Simulation summary

Calculations on a Ba substitutional on Rb in RbICl (P-1) (1 in 10) with vdW-DF-C09 (remark: doubtful: it includes the strain energy of another functional's geometry) yield a substitution energy of -1.89 eV.
With HSE06, we obtain for F substituting for N (next to 6 Mo) in NbMo2CrN4 (P3m1) (1 in 16) (remark: doubtful: the cells may differ in a second way, such as a distortion that only some of them made, so their differences needn't come from the stated change) a substitution energy of 1.10 eV.
Calculations on Sn substituting for Al in AlBiS2 (C2/m) (1 in 8) with r2SCAN (remark: doubtful) yield a substitution energy of 2.39 eV.
Calculations on a Nb substitutional on In in chalcopyrite AISe (I-42d) (1 in 8) with MS0 (remark: doubtful: it includes the strain energy of another functional's geometry) yield a substitution energy of 0.72 eV.
With r2SCAN, we obtain for a S substitutional on N (site 2 of 6) in Hf₆ZrCN₆ (Cm) (1 in 18) (remark: doubtful) a substitution energy of 2.59 eV.
Calculations on a Br substitutional on Te (next to 3 Hf) in a sheet of Hf₃SnSe₆Te₂ (1 in 6) with PBEsol yield a substitution energy of -1.33 eV.
With PBEsol, we obtain for a Hf substitutional on Ta (4-fold site) in Ta₅B₂P (Fmmm) (1 in 20) a substitution energy of 0.57 eV.
Calculations on Pd substituting for Rh (5-fold site) in La2MnRh3Sb4 (C222) (1 in 9) with SevenNet-l3i5 (machine-learned potential) yield a substitution energy of -0.06 eV.
With WC, we obtain for Si substituting for Al (site 1 of 3) in GaAl3N2As2 (Pm) (1 in 12) (remark: doubtful: it includes the strain energy of another functional's geometry) a substitution energy of 1.74 eV.
Calculations on a C substitutional on N (site 2 of 6) in TaW₄MoN₆ (P3m1) (1 in 24) with PBEsol yield a substitution energy of 1.54 eV.
Calculations on a Ga substitutional on Zn in ordered Mg₀.₅Zn₀.₅Ni₂ (F-43m) (1 in 4) with SG4 yield a substitution energy of -0.36 eV.
Calculations on a Se substitutional on S in InSbS (C2/m) (1 in 12) with r2SCAN+D3(BJ)-ATM yield a substitution energy of 0.17 eV.